{"formula": "GaN(0001), with three Cl for every four top Ga atoms", "case": "one impact of a neutral 35 eV Ar atom, incident along the normal, aimed at a point 0.1 Å from the highest atom, which is Cl, on a line that passes 0.13 Å from Cl 2.1 Å above the top and 0.40 Å from Ga at the top, slab at 0 K", "xc": "RPBE on r2SCAN geometries", "remark": "not checked against measurements; one trajectory, not a mean; too near zero to tell its sign", "energy of the relaxed post-impact slab and all outgoing species at rest, relative to the initial slab plus the isolated projectile [eV]": -0.04}
{"formula": "indium zinc oxide (amorphous, 1 In per 2 Zn)", "case": "O atom (bonded to 2 In and 2 Zn; 2.89 Å from the defect) at interstitial H (charge -1; as H on metal; nearest metals Zn at 1.8 Å, In at 2.0 Å, In at 2.1 Å, Zn at 2.9 Å and Zn at 2.9 Å)", "xc": "r2SCAN", "remark": "not checked against measurements; a learned potential made the glass; usually not the lowest form at this charge; includes a lasting rearrangement of the glass; without the cell's charged background, about 0.2 eV higher per unit of positive charge; with the core hole its sign may differ", "O 1s binding energy shift in the initial-state approximation, relative to the O mean in the pristine film [eV]": 0.11, "initial-state oxygen 1s core-electron binding energy minus that of the same atom without the defect [eV]": -0.02}
{"formula": "W(110)/amorphous SiO₂/W(110) with an excess of 1.8 O atoms nm⁻²", "case": "interstitial O (1.2 Å outside the electrode's outer plane; nearest its centre are O at 0.0 Å, W at 2.0 Å and W at 2.1 Å) in a stack", "xc": "PBEsol on r2SCAN geometries", "remark": "atoms' shifts narrowly missed their lab check; one small model of the interface; the stack has a lower, rebuilt form", "O 1s ΔBE due to the defect (initial state, single atom, r = 3.1 Å from the defect centre) [eV]": -0.09, "Si 2p ΔBE due to the defect (initial state, single atom, r = 3.1 Å from the defect centre) [eV]": -0.11, "Si 2p ΔBE due to the defect (initial state, single atom, r = 3.2 Å from the defect centre) [eV]": -0.09, "mean initial-state O 1s core-electron binding energy shift (ΔCEBE) induced by the defect on 2 atoms lying 3.2 Å from its centre [eV]": -0.08, "W 4f ΔBE due to the defect (initial state, single atom, r = 3.3 Å from the defect centre) [eV]": -0.08, "O 1s ΔBE due to the defect (initial state, single atom, r = 3.4 Å from the defect centre) [eV]": -0.10}
{"formula": "baddeleyite-type hafnium oxide", "case": "niobium–fluorine complex (Nb_{Hf}–Fᵢ), charge +1, spin 1/2, about C1 symmetry, nucleus: O with 3 Hf at 2.06 to 2.15 Å and 1 O at 2.23 Å, 2.23 Å from the atom with the most spin", "xc": "r2SCAN on HSE06 geometries", "¹⁷O quadrupole coupling constant [MHz]": -2.80, "spin density integrated over the atom's Voronoi cell [electrons]": 0.205}